In3P2Sb [I-4m2, No. 119] / DFT (PBE) / theoretical band gap 0.0 eV
MnMg4O5 [I4/mmm, No. 139], -2% equibiaxial strain in (001) / DFT (PBEsol) / net moment 0.5 μB per atom
B2 AlPt [Pm-3m, No. 221] / DFT (PBEsol) / density of states within about 0.2 eV of the Fermi level 0.337 states/eV per atom / mean Fermi velocity 9.354 10⁵ m/s / energy relative to the P213 structure 112.3 meV/atom
ordered In0.5Ga0.5As0.5Sb0.5 [P3m1, No. 156], constrained to the InAlAsSb lattice / PET-MAD-S 1.6 (machine-learned potential) / elastic constant C44 23.07 GPa / Poisson's ratio (Hill average) 0.263 / longitudinal speed of sound in a polycrystal 4.014 km/s / transverse speed of sound in a polycrystal 2.277 km/s / elastic Debye temperature 245.6 K
alpha-GaF3, constrained to the AlF3 lattice / HSE06 hybrid DFT / theoretical smallest direct gap 7.815 eV [experiment: unstrained GaF3 (R-3c): band gap 9.8 eV]
InSc2YN4 [R3m, No. 160] / r2SCAN meta-GGA / theoretical band gap 1.2 eV
ordered In0.625Sc0.375N [P222, No. 16] / DFT (PBEsol) / hole mass (harmonic mean over directions) 1.652 m_e / energy relative to the Cmm2 order 3.549 meV/atom
Mn2PtNi5 [P4/mmm] / revPBE / net moment 1.2 μB per atom
NiSr2TeO6 [P4/mcc, No. 124] / r2SCAN meta-GGA (remark: not the ground state) / net moment 0.2 μB per atom
TaLuO4 [Imm2, No. 44] / MACE-MPA-0+D3(BJ) (machine-learned potential) / highest zone-centre vibration of the computed cell 853.8 cm⁻¹ / energy relative to the Cmmm order 31.75 meV/atom
ordered MgSe0.25Te0.75 [P3m1, No. 156], +1.5% biaxial strain parallel to (0001), zero out-of-plane strain / DFT (PBE) / theoretical smallest direct gap 1.916 eV
Li3BiNi2O6 [C2/m] / PBE+U / volume 10 Å³ per atom